First-principles data

| Compound | Space group | System | Theory | Mean atomic volume [Å³/atom] |
|---|---|---|---|---|
| Tb3ZrAs4 | Cmmm | - | HSE06 | 23 |
| Mo₂OsTe₄ | P-1 | - | PET-OMat-S (machine-learned potential) | 26 |
| AgAl₂Se₄ | P-42m | - | MACE-MPA-0 (machine-learned potential) | 26 |
| Sr₂PdAuIn₄ | Amm2 | - | HISS | 25 |
| CuHg2InS4 | Cm | -1.2% biaxial strain in the (100) plane | vdW-DF-C09 | 22 |
| Y₄P₃Bi | Pm-3m | - | r2SCAN | 25 |
| Pd6CoAl2 | Fmmm | - | PBEsol | 14 |
| V3Te2Se4 | Cm | +1% uniaxial strain along [010] | rev-vdW-DF2 | 21 |
| Ni₂AgIn₂ | P3m1 | - | PBEsol | 17 |
| ordered PbS₀.₂₅Te₀.₇₅ | R-3m | (0001) biaxial strain, ε = +1.5% | GFN1-xTB (tight binding) | 28 |
| Ga2Al5P4Bi3 | R3m | - | PBEsol | 25 |
| TlSnSbBr₆ | P312 | - | r2SCAN | 38 |